1. HfAu4Zn [C2/m]: GAM DOS within ~0.2 eV of EF 0.344 states/eV per atom